DFT results

1. LaFeO3 in Pnma, +0.75% biaxial strain in the (010) plane: GGA-PBEsol distance from Fe to its farthest first-shell neighbor 1.947 Å, lattice strain perpendicular to the (010) planes -0.631 %
2. trigonal Cs₂MnNiI₆ in No. 164, -2.4% uniaxial strain along [1-100]: GGA-PBE (remark: doubtful) CBM effective mass 1.52 m_e